r²SCAN+rVV10 predicts that (Be, Ta) co-doped anatase TiO2 (1 Be_Ti + 2 Ta_Ti in 16 f.u.) (most stable configuration found, fully relaxed cell, P1 symmetry) (remark: not checked against measurements) has a theoretical band gap of 2.56 eV.
harmonic transition-state theory on optB88-vdW//rev-vdW-DF2 predicts that the surface reaction H2O(ads) + O(ads) → 2 OH(ads) on Al/Sc-terminated Al3Sc(111) (remark: the same calculation in rev-vdW-DF2 missed its lab check on barriers) has a 200 °C forward rate constant per site at unit coverages, log10(k/s⁻¹) of 8.0, a 300 °C forward rate constant per site at unit coverages, log10(k/s⁻¹) of 8.7, a 400 °C forward rate constant per site at unit coverages, log10(k/s⁻¹) of 9.2 and a log₁₀(k_−1/s⁻¹), reverse step, per site with θ = 1 for each reacting adsorbate, T = 300 °C of 9.4.
HSE06 predicts that Li on the Si site in 4H-SiC (lattice site of multiplicity 2 and Wyckoff letter a, bonded to 4 C, bond lengths averaging 1.88 Å) (remark: a charge may not be stable) has a PL FWHM (300 K, electron capture, initial charge -1) of 0.38 eV.
a collision-limit estimate on CCSD(T)//PBE0-D3(BJ) gives the gas-phase reaction Hf(NH2)2(NMe2)2 → Hf(NH2)(NMe2)2 + NH2 (remark: not checked against measurements) a log10 of an upper bound on the high-pressure rate constant in s⁻¹ at 200 °C of -30.4, a log10 of an upper bound on the high-pressure rate constant in s⁻¹ at 300 °C of -22.0 and a log10 of an upper bound on the high-pressure rate constant in s⁻¹ at 400 °C of -16.1.
ωB97M-V//ωB97X-D3(BJ) predicts that the bimolecular gas-phase exchange RhF6 + AlCl3 → RhClF5 + AlCl2F (remark: not checked against measurements) has a molar reaction enthalpy Δ_rH at T = 298 K of -76.7 kJ/mol, a Gibbs free energy of reaction at 100 °C and 1 bar of -90.3 kJ/mol, a Gibbs free energy of reaction at 200 °C and 1 bar of -93.9 kJ/mol, a Gibbs free energy of reaction at 300 °C and 1 bar of -97.4 kJ/mol and a Gibbs free energy of reaction at 400 °C and 1 bar of -101.0 kJ/mol.
rev-vdW-DF2//r²SCAN+rVV10 gives a full inhibitor layer of pyrrole (bound by pyrrole → C4H4N* + ½ H2) on Mo (110), bare (1.54 nm² slab cell, inhibitor loading 4.6 molecules/nm²) (remark: r2SCAN+rVV10 missed its lab check on layers' densities and losses; the full layer is unfavourable at 200 °C and 100 Pa) an average ΔE of reaction per molecule of -1.37 eV and a ΔE_rxn for re-adsorbing the most weakly bound molecule of -0.11 eV.
r²SCAN+rVV10 gives single Sb atom on S-deficient freestanding monolayer 1T-TiS2, with a closest pair of S atoms removed from the top and bottom surfaces (at the top of the penetration barrier) (remark: the spin state depends on the k-mesh) an atomic moment of antimony by Hirshfeld analysis of 0.00 Bohr magnetons and a total spin moment of the cell of 2.99 Bohr magnetons.
r²SCAN-D4//ωB97X-D3(BJ) gives the process e⁻ + WO2(NH2)2 → WO2(NH2) + NH2⁻ (dissociative attachment, gas phase) (remark: not checked against measurements) a 0 K thermochemical limit for the reaction of 3.71 eV.
HSE06 gives a C vacancy near the interface of SiO2 on 4H-SiC(11-20) (in 4H-SiC, d = 3.8 Å from interface 2, site CN = 4 (Si)) (remark: one site in one model; the carrier is trapped on other atoms nearby) a net spin magnetic moment in charge state -2 of 0.00 Bohr magnetons and a shortest Si···Si separation across the vacancy, charge state -2 of 2.57 angstrom.
a collision-limit estimate on ωB97M-V//PBE0-D3(BJ) predicts that the gas-phase reaction [ZnMe(OAc)]2 → 2 ZnMe(OAc) (remark: not checked against measurements) has a log10 of an upper bound on the high-pressure rate constant in s⁻¹ at 200 °C of 9.1, a log10 of an upper bound on the high-pressure rate constant in s⁻¹ at 300 °C of 10.8 and a log10 of an upper bound on the high-pressure rate constant in s⁻¹ at 400 °C of 12.0.
r²SCAN+rVV10 predicts that the reaction PH2C(CH3)3(g) → PHC(CH3)3* + H* (dissociative adsorption) at the two atoms of one dimer (bare As and bare As) on bare (001) face of GaAs with the β-type centered (4×4) reconstruction (dimer located midway along its block, lateral cell area 1.28 nm²) (remark: other bonds change too) has a zero-point correction to ΔE_rxn, from the separated reactants to the product of -0.03 eV.
rev-vdW-DF2//r²SCAN+rVV10 gives a full inhibitor layer of butanethiol (bound by BuSH → C4H9S* + ½ H2) on Pt (111), bare (1.67 nm² slab cell, inhibitor loading 5.4 molecules/nm²) (remark: r2SCAN+rVV10 missed its lab check on layers' densities and losses) an average ΔE of reaction per molecule of -1.46 eV and a ΔE_rxn for re-adsorbing the most weakly bound molecule of -1.11 eV.
B3LYP-D4/C-PCM predicts that the second transition state in the aqueous cleavage of the Si-N bond of Si(OSiH3)3-NHSiH3 (a cluster model of silicon oxynitride) by water (3 further explicit waters, in pure water, associative path; at this point: H transfer) has a silicon–nitrogen separation along the bond to the leaving group of 1.723 angstrom and a magnitude of the imaginary wavenumber of 353 cm⁻¹.
HSE06 on r²SCAN geometries gives an O atom (bonded to 2 In and 2 Zn; to 2 In and 1 Zn without the defect; 3.82 Å from the defect) at interstitial H (charge -1; as a hydroxyl; nearest metals In at 2.7 Å, In at 2.7 Å, In at 2.9 Å, In at 3.1 Å and Zn at 3.1 Å) in a-In-Zn-O (cation ratio In:Zn = 1:1) (remark: such values missed their lab check; a learned potential made the glass; it may ionize in a larger cell; metals trap two of the electrons, and in HSE06 such forms are almost never as stable as charge +1; includes a lasting rearrangement of the glass; the sign means little, as η is near 1) a ¹⁷O quadrupole coupling C_Q (eQV_zz/h) of 2.61 MHz.
HSE06 predicts that interstitial H in a stack with an a-HfO2 dielectric and W(110) top and bottom electrodes (8.7 Å off the electrode's outermost plane at interface 1, located in a-HfO2, 8.8×10¹³ per cm²) (remark: one site in one model; includes a wider rearrangement of the stack; only one void was searched; not checked against measurements) has a defect formation energy at the electrode Fermi level, referenced to H2 molecules of 0.24 eV.
TASK predicts that oxygen vacancy near the HfO2/Si(001) interface (HfO2/Si(001) interface 1 (upper Si face), 6.5 Å into the a-HfO2, site coordinated by 3 Hf) (remark: one site in one model; a lower structure may be missing; the same calculation in HSE06 missed its lab check) has a (+2/+1) charge transition level above the Si VBM of 0.68 eV.
r²SCAN on r²SCAN+rVV10 geometries gives a Cl atom (in Cl3OW; bonded to W, and to Ru of the surface) of reacted WOCl4 (split into Cl3OW (on Ru) and Cl (on Ru)) on bare (0001)-oriented ruthenium surface (surface coverage 0.99 nm⁻²) (remark: other products may be lower) a ground-state QTAIM charge of Cl of -0.48 e, a Bader charge of Cl with the core hole (hole charge included) of -0.01 e and an extra electrons in the adsorbate's Bader volumes with the core hole relative to the ground state (overestimate of charge transfer) of 0.73.
ωB97M-V//r²SCAN+rVV10 predicts that the etch step (*Si)3SiF + F2(g) → (*Si)2SiF2 + *SiF (F2 breaking the Si-Si back bond) on Si(111), with one H on each top Si atom (1.15 nm² cell) (remark: not checked against measurements) has a reaction energy from the separated reactants to the product of -7.08 eV.
transition-state theory on optB88-vdW//r²SCAN+rVV10 predicts that the reaction RuO3(OH)* + H2 → (RuO3(OH)·H2)* (with its H-H bond parted) on hydroxylated monoclinic ZrO2(-111), with 4.5 bridging OH per nm², carrying the product of O-H* + RuO4 → O-RuO3(OH)* (cell footprint 1.33 nm², gas pressure set to 10 Pa) (remark: not checked against measurements) has a log10 of the site-normalised net rate (s⁻¹) at 150 °C, parallel reactions not considered of 1.3, a log10 of the site-normalised net rate (s⁻¹) at 250 °C, parallel reactions not considered of 1.6, a log10 of the site-normalised net rate (s⁻¹) at 350 °C, parallel reactions not considered of 1.8 and a log10 of the site-normalised net rate (s⁻¹) at 450 °C, parallel reactions not considered of 1.9.
r²SCAN+rVV10 gives a supported Ni cluster of 6 atoms on α-SiO2(101) (cristobalite) with 4.9 single SiOH/nm² (putative global minimum, unreacted with the surface) (remark: this method missed its lab check; may include a change of the surface itself; rests on an intact structure that is metastable against reacting with the surface) an E_b/n relative to isolated adatoms (positive = attractive) of 1.53 eV, a dissociation energy for loss of one atom as an isolated adatom of 2.10 eV, an E_f/atom, referenced to the bulk metal of 2.14 eV, an E_b = (E_slab + n E_atom − E_cluster/slab)/n of 2.71 eV, an energy to split into supported clusters of 4 and 2 atoms of 2.97 eV and an energy to split into supported clusters of 3 and 3 atoms of 3.36 eV.
HSE06-D3(BJ)//r²SCAN+rVV10 predicts that the reaction [C4H9S]* + HfCl4 → Cl* + [C4H9S]HfCl3 at a full inhibitor layer of butanethiol (bound by BuSH + OH* → C4H9S* + H2O; 3.3 per nm²) on amorphous HfO2 surface with an OH density of 6.7 nm⁻² (in-plane cell area 1.19 nm²) (remark: not checked against measurements; from a constrained structure, not a true saddle; one patch of a glass that a learned potential made; the products lie above the transition state) has an apparent activation energy relative to the separated reactants of -0.54 eV.
transition-state theory on r²SCAN+rVV10 predicts that trichloro(cyclopentadienyl)hafnium adsorbed on a full inhibitor layer of aniline (bound by aniline → C6H6N* + ½ H2; 2.0 per nm²) on W (110), bare (cell footprint 1.48 nm², gas pressure set to 10 Pa) (remark: not checked against measurements; the adsorbed precursor has a lower state, perhaps behind a barrier; with estimated vibrations) has a log10 of the equilibrium fractional coverage by the intact molecule at 250 °C, ignoring reactions of -4.9.
r²SCAN+rVV10//rev-vdW-DF2 gives Cu(111) with adsorbed CH3CH(CH2)NC(CH3)NC(CH2)CH3 (remark: the same calculation in rev-vdW-DF2 missed its lab check) a ΔE_f (vs. CH4(g), NH3(g), H2(g)) of 8.35 eV.
r²SCAN+rVV10//rev-vdW-DF2 predicts that atomic N adsorbed on Co/Si-terminated CoSi(100) precovered with 9.4 SiCl per nm² (1.17 nm² cell) (remark: the same calculation in rev-vdW-DF2 missed its lab check on clean surfaces; the energy of spin polarization is rev-vdW-DF2's; the slab's lower magnetic state isn't used) has a ΔΔE_ads vs. clean surface (positive = weaker binding) of 0.79 eV.